Computed values

We ran r2SCAN meta-GGA on Fe4GaN2Zn (space group P-6m2) and found that its transverse sound velocity vt of the polycrystalline aggregate is 3.227 km/s and its θD^el is 484.2 K.
When Al2As2InSb (space group Cm) (fixed InAl2P2Sb cell) is calculated with r2SCAN meta-GGA, the transverse sound velocity vt of the polycrystalline aggregate is 2.683 km/s and the θD^el is 306.4 K.
We ran HSE06 hybrid DFT on radium oxide (space group P6_3/mmc) and found that its transverse sound velocity vt of the polycrystalline aggregate is 1.709 km/s and its θD^el is 202.0 K.
We ran HSE06 hybrid DFT on CFe2SnW (space group P4/mmm) and found that its transverse sound velocity vt of the polycrystalline aggregate is 3.130 km/s and its θD^el is 433.1 K.
We ran Stillinger-Weber (force field) on ordered Cd0.75Hg0.25Se0.25S0.75 (space group P1) and found that its transverse sound velocity vt of the polycrystalline aggregate is 2.437 km/s and its θD^el is 273.6 K.
When ordered Sc0.2Al0.4Ga0.4N (space group Imm2) is calculated with GGA-PBEsol, the transverse sound velocity vt of the polycrystalline aggregate is 4.189 km/s and the θD^el is 617.4 K.
We ran SOGGA on AlCsSe2 (space group C2/c) and found that its transverse sound velocity vt of the polycrystalline aggregate is 1.373 km/s and its θD^el is 142.2 K.
When MgMoN2 (space group P-6m2) is calculated with PET-OMAD-S (machine-learned potential), the transverse sound velocity vt of the polycrystalline aggregate is 3.935 km/s and the θD^el is 610.4 K.
We ran PET-MAD-S 1.6 (machine-learned potential) on ScSe4Tl2Y (space group P1) and found that its transverse sound velocity vt of the polycrystalline aggregate is 2.038 km/s and its θD^el is 222.2 K.
We ran r2SCAN meta-GGA on BeCd2SSe2 (space group Cm) and found that its transverse sound velocity vt of the polycrystalline aggregate is 2.170 km/s and its θD^el is 253.7 K.
We ran r2SCAN+rVV10 on Al4AuCo3 (space group P3m1) and found that its transverse sound velocity vt of the polycrystalline aggregate is 2.366 km/s and its θD^el is 331.0 K.
We ran GGA-PBEsol on RuFe3Al4 (space group P4/mmm) and found that its transverse sound velocity vt of the polycrystalline aggregate is 4.070 km/s and its θD^el is 588.8 K.